| Formula | Method | Remark | Result |
|---|---|---|---|
| CaS(100) on a Ba3V2O8(01-12) substrate | r²SCAN+rVV10 | - | ideal work of separation 0.656 J/m²; shortest distance across the interface 2.38 Å; interfacial dipole energy 1.03 eV |
| Pd3Te2(110) on a rhombohedral MoS2(0001) substrate | r²SCAN+rVV10 | this method failed a lab check: work of separation | ideal work of separation 0.424 J/m² |